Task: estimate the r²SCAN+D3(BJ) result for the La-Pd-In-Ga compound LaPdIn4Ga2 (No. 123).
Answer: D(E) averaged from about 0.4 eV below to about 0.4 eV above EF 0.284 states/eV per atom

Task: estimate the HSE03 result for the yttrium rhodium germanide Y3RhGe3 (No. 2).
Answer: D(E) averaged from about 0.4 eV below to about 0.4 eV above EF 0.454 states/eV per atom

Q: What does rMS-RPBEl give for a Ca_{i}^{×} center in barium calcium zinc sulfide BaCaZnS3 (No. 63) (36-atom cell) (remark: doubtful)?
A: The total spin moment per cell is 0.253 μB and the highest spin magnetic moment among all atomic sites is 0.022 μB.

Q: What does LDA give for a Ge_{Al} center (5-fold site) in Ca-Zn-Al compound CaZn2Al2 (No. 67) (1 in 12) (remark: doubtful: it includes the strain energy of another functional's geometry)?
A: The substitution energy is -0.5 eV.

Q: What does LDA give for the (110) face of Ti-Nb-Mo compound TiNb2Mo (No. 225) (4.5 Å film)?
A: The E_vac − EF is 4.6 eV.

Task: estimate the GGA-PBEsol result for a V_{Zr}^{×} center in Zr-Ru-Pd-Ga compound ZrRuPdGa (No. 119) (32-atom cell).
Answer: D(E) averaged from about 0.4 eV below to about 0.4 eV above EF 0.433 states/eV per atom

Task: estimate the HSE result for an O_{i}^{×} center in yttrium indium selenide YInSe2 (No. 160) (28-atom cell).
Answer: calculated largest energy gap near the Fermi level 1.430 eV and calculated ε(lowest unoccupied) − ε(highest occupied) 1.430 eV

Q: What does HSE give for palladium silicide (No. 129)?
A: The D(E) averaged from about 0.2 eV below to about 0.2 eV above EF is 0.102 states/eV per atom.

Q: What does HSE give for a H_{i}^{×} center in strontium nickel gold nitride Sr2NiAuN (No. 123) (30-atom cell, from the pure elements) (remark: doubtful: it includes the strain energy of another functional's geometry)?
A: The formation energy is 0.1 eV.

Q: What does WC give for Cs2CaI3Cl (No. 71)?
A: The calculated band gap Eg is 4.3 eV.

Task: estimate the HSE result for a Ga_{Al} center in CdAlSbSe (No. 160) (25% Ga).
Answer: calculated largest energy gap near the Fermi level 1.157 eV and calculated ε(lowest unoccupied) − ε(highest occupied) 1.157 eV

Task: estimate the MS-B86bl result for a sheet of AsNbO4 (P-1) (1 layer) (remark: doubtful: it includes the strain energy of another functional's geometry).
Answer: formation energy per atom -1.9 eV per atom

Task: estimate the GGA-PBEsol result for the (010) surface of orthorhombic-I ZrO2 (Pbca) (10.0 Å film).
Answer: ionization potential (IP) 7.1 eV

Task: estimate the r²SCAN result for Zr4AuGaN2 (P-6m2).
Answer: V/N 16 Å3/atom

Q: What does r²SCAN give for Si substituting for Ge in hexagonal MnCoGe (P63/mmc) (1 in 12)?
A: The D(E) averaged from about 0.4 eV below to about 0.4 eV above EF is 0.472 states/eV per atom, the spin polarization near the Fermi level is -9.18 %, the total spin moment per cell is 51.74 μB and the highest spin magnetic moment among all atomic sites is 3.660 μB.

Task: estimate the r²SCAN result for Bi substituting for Mn (site 1 of 2) in Cs2Mn3Se4 (Ibam) (1 in 12) (remark: not the ground state).
Answer: total spin moment per cell 54 μB and highest spin magnetic moment among all atomic sites 4.530 μB